Computed values

formula & space group & theory & result \\
\hline
LiNpS2 & I41/amd & r2SCAN & electron mass (in the ab plane) 0.54 m_e; electron mass (along c) 1.0 m_e \\
Cr1 K1 O4 Sn1 & Pm & r²SCAN+U & mean spins with what they induce (Cr) 3 μB \\
Pb2AcFeO6 & R3 & r²SCAN+U shifted to the HSE06 gap & calculated onset above band gap 0.20 eV; onset of direct absorption at 10 per μm 2.90 eV; direct absorption at 589 nm 0.00 per μm; efficiency of an ideal solar cell 0.5 μm thick by direct absorption 13.5 % \\
Cl4 Cu2 K1 Tl1 & I222 & HSE06 & calculated band gap 3.9 eV \\
Al1 Cu1 Pd1 Zr1 & F$\bar{4}$3m & r2SCAN & electrons per atom (filled shells, Al 3p) 2.6; band centre from the Fermi level (filled shells, Al 3p) -2.97 eV \\
YMgGa6 & P4/mmm & r2SCAN & interband ε2 (0.5 eV) 99; interband ε2 (0.75 eV) 83; interband ε2 (1 eV) 53; interband ε2 (1.25 eV) 51; interband ε2 (1.5 eV) 55; interband ε2 (2 eV) 30 \\
Ru1 V1 Zr1 & Imma & r2SCAN & bulk modulus 196 GPa \\
N7 P3 Pu2 & P2$_1$2$_1$2 & r2SCAN & other spins edge below the valence band top 2.17 eV; other spins edge above the conduction band bottom 1.20 eV \\
C$_{20}$H$_{10}$Br$_2$N$_2$ & C2/c & r²SCAN+rVV10 & energy above hull 288 meV/atom; cohesive energy 5.53 eV/atom; density 1.97 g/cm³ \\
In5 Sn1 Y6 & Immm & r2SCAN & resistivity times mean free path along worst axis 24.1 ×10⁻¹⁶ Ω m² \\
Cl7 O1 Sc3 & P3m1 & r²SCAN+rVV10 & electron mass (in the ab plane) 1.7 m_e \\
Na3LiAt4 & Cmmm & r²SCAN shifted to the HSE06 gap+SOC & calculated onset above band gap 0.04 eV; onset of direct absorption at 10 per μm 3.96 eV; direct absorption at 589 nm 0.00 per μm; efficiency of an ideal solar cell 0.5 μm thick by direct absorption 10.6 % \\
Au8 Cr1 Zn2 & C2/m & r2SCAN & electrons per atom (filled shells, Cr 3d) 5.0; band centre from the Fermi level (filled shells, Cr 3d) -1.47 eV; electrons per atom (filled shells, Au 5d) 9.8; band centre from the Fermi level (filled shells, Au 5d) -4.68 eV; electrons per atom (filled shells, Zn 3d) 10; band centre from the Fermi level (filled shells, Zn 3d) -7.78 eV \\
La4Ag3Sb8 & I-42m & r²SCAN+rVV10 & absorption of a small sphere in water (400 to 700 nm) 14 μm²/μm³; absorption of a small sphere in water (700 to 1350 nm) 9.5 μm²/μm³ \\
V3Ru2Rh & P4/mmm & r2SCAN & absorption of a small sphere in water (400 to 700 nm) 8.9 μm²/μm³; absorption of a small sphere in water (700 to 1350 nm) 4.1 μm²/μm³ \\
Ba2ThHfO6 & I4/m & r2SCAN & electrons per atom (filled shells, Ba 5p) 5.9; band centre from the valence band top (filled shells, Ba 5p) -10.90 eV; electrons per atom (filled shells, Th 6d) 1.6; band centre from the valence band top (filled shells, Th 6d) -2.38 eV; electrons per atom (filled shells, Th 5f) 0.7; band centre from the valence band top (filled shells, Th 5f) -1.30 eV \\